When NiNb4 (C2/m, #12) (lattice parameters set to WNb4 values) is calculated with r²SCAN, the average nearest-neighbor distance is 2.762 Å and the average distance from the Ni site to its 8 nearest neighbors is 2.822 Å.

When CsNa2Bi (Fm-3m, #225) (lattice parameters set to CsNa2Sb values) is calculated with MACE-MPA-0 (machine-learned potential), the arithmetic mean of the Voigt and Reuss shear moduli is 8.17 GPa, the polycrystalline Young's modulus (Hill) is 21.33 GPa, the elastic tensor component C11 is 32.24 GPa, the elastic tensor component C12 is 11.40 GPa, the elastic tensor component C44 is 6.93 GPa and the Hill-averaged Poisson ratio is 0.306.

We ran r²SCAN on Ba2Cu4Sn3Bi (P-4m2) (-1% biaxial strain in the (100) plane) (remark: doubtful) and found that its average DOS within approximately ±0.2 eV of the Fermi level is 0.518 states/eV per atom.

When SrMg2Ag2 (I4/mmm) (on the lattice of SrMg2Zn2) is calculated with GGA-PBEsol, the average nearest-neighbor distance is 2.864 Å and the average distance from the Ag site to its 5 nearest neighbors is 2.748 Å.

When TaMnPtRh (I-4m2) is calculated with DFT-LDA, the average DOS within approximately ±0.4 eV of the Fermi level is 0.774 states/eV per atom and the largest atomic spin magnetic moment is 2.355 Bohr magnetons.

We ran GGA-PBEsol on Cr4AlN3 (P63/mmc, #194) (lattice parameters set to Ti4AlN3 values) and found that its calculated electronic band gap is 0.0 eV.

We ran r2SCAN0 on BaMgO2 (P4/nmm, #129) and found that its atomic volume is 15 Å3/atom.

When PrNi3Ge2 (P6/mmm, #191) is calculated with GGA-PBE, the atomic volume is 16 Å3/atom.

We ran rev-vdW-DF2 on TaIr3 (I4/mmm) (remark: doubtful: it includes the strain energy of another functional's geometry) and found that its total energy with respect to the Pm-3m structure is 71.50 meV per atom.

We ran PET-MAD-S 1.6 (machine-learned potential) on InGa3BBi5 (R3m, #160) (remark: without LO-TO splitting) and found that its top zone-centre optical mode is 450 cm-1.

When dizirconium silicide (Zr2Si) (I4/mcm, #140) is calculated with r²SCAN, the lattice parameter a is 6.632 Å, the c is 5.292 Å, the mass density is 6.008 g/cc, the average nearest-neighbor distance is 2.768 Å, the minimum distance from Si to its nearest neighbors is 2.646 Å and the longest Si–neighbour distance in the first coordination sphere is 2.829 Å. In experiments on it, a = 6.609, c = 5.298 Å (C16) and the density is 6 g/cm³ (C16).

When Ga2Sn4BiAs (Aem2, #39) is calculated with HSE, the atomic volume is 32 Å3/atom.

We ran PBE0@PBE on a sheet of ordered SnS0.5Se0.5 (biaxial strain ε_∥ = +2.25%) and found that its ionization potential is 5.0 eV.

We ran SCAN on IrRuRh4Ni2Al8 (Imm2, #44) and found that its average DOS within approximately ±0.4 eV of the Fermi level is 0.359 states/eV per atom.

When CsAuHgS2 (Cmme, #67) is calculated with GGA-PBEsol, the formation energy per atom is -0.5 eV per atom.

When Rb2SrSn2S4 (C2/m, #12) is calculated with PET-OMAD-S (machine-learned potential), the atomic volume is 29 Å3/atom.

We ran GGA-PBEsol on Fr2TeCl6 (Fm-3m) and found that its static dielectric constant ε_0 is 7.

When cubic perovskite BaFeO3 (uniaxial [001] strain of +2.4%) is calculated with TM, the average DOS within approximately ±0.2 eV of the Fermi level is 0.232 states/eV per atom, the spin polarisation in the vicinity of the Fermi level is -16.26 %, the largest atomic spin magnetic moment is 2.964 Bohr magnetons, the total energy per atom referenced to zero strain is 3.939 meV per atom and the axial stress under uniaxial loading (tensile positive) is 4.306 GPa.

When MgScRhPt (P-42m) is calculated with MACE-MPA-0 (machine-learned potential), the arithmetic mean of the Voigt and Reuss shear moduli is 41.06 GPa, the polycrystalline Young's modulus (Hill) is 111.5 GPa, the highest zone-center phonon frequency of the computed cell is 312.1 cm-1, the ΔE relative to the F-43m configuration is 10.59 meV per atom and the Hill-averaged Poisson ratio is 0.358.

When Sr3TiGeO7 (I4mm, #107) is calculated with rigid-ion Morse (force field), the bulk modulus B_0 is 142 GPa.

When Ba6MgAg (I4/mmm, #139) is calculated with r²SCAN, the lattice parameter a is 6.075 Å, the c is 22.45 Å, the mass density is 3.833 g/cc and the average nearest-neighbor distance is 3.802 Å.

When CoTi3Cu4 (P4mm, #99) (lattice parameters set to CoNi3Cu4 values) is calculated with GGA-PBEsol, the reflectance at 589 nm is 63.52 %, the index of refraction n for 589 nm light is 3.038 and the index of refraction n for 193 nm light is 1.095.

When CaSb2RuO6 (R3, #146) (uniaxial [0001] strain of -1.5%) is calculated with GGA-PBEsol, the atomic volume is 14 Å3/atom.

We ran RPA@PBEsol on PtNi3 (I4/mmm) (no spin) (remark: doubtful: it includes the strain energy of another functional's geometry) and found that its relative energy E_rel (FM-initialized state taken as zero) is 84.88 meV per Ni atom.